Calculated properties

Q: What does rev-vdW-DF2 give for splitting of TiH(NH2)F* into TiHF* + NH2* on the mixed nitrogen/titanium-terminated TiN(100) surface?
A: The length of the breaking Ti-N bond in the transition state is 3.06 Å, the magnitude of the imaginary frequency at the transition state in the rigid-slab approximation is 118 cm⁻¹, the transition-state net Bader charge of the adsorbate is -0.62 e and the ΔE_ZPE‡ for the forward reaction is -0.02 eV.